1. amorphous InGaZnO4 of low density (5.24 g/cm³), Zn atom (bonded to 4 O; 3.42 Å from the defect) at interstitial H (charge -1; as H on metal; nearest metals Zn at 1.6 Å, In at 2.0 Å, Ga at 2.9 Å, Ga at 3.1 Å and In at 3.3 Å): HSE06 on r2SCAN geometries (remark: such values missed their lab check; a learned potential made the glass; usually not the lowest form at this charge) ⁶⁷Zn NMR quadrupolar coupling parameter C_Q 18.4 MHz